Computed values

r2SCAN+U+rVV10 predicts that KLiFeCl4 [P21] has a magnitude of e²qQ/h at the Li site of 0.027 MHz, a highest ν_NQR(Li) of 0.014 MHz, a Fe-site Vzz of 17.7 ×10²¹ V/m² and an EFG asymmetry parameter η at the Fe site of 0.26.

r2SCAN gives Hf2ZrNbN [P4/mmm] a magnitude of e²qQ/h at the Zr site of 43.7 MHz, a highest ν_NQR(Zr) of 13.1 MHz, a Nb-site Vzz of -1.94 ×10²¹ V/m², an EFG asymmetry parameter η at the Nb site of 0.00, a magnitude of e²qQ/h at the Nb site of 15.0 MHz and a highest ν_NQR(Nb) of 2.50 MHz.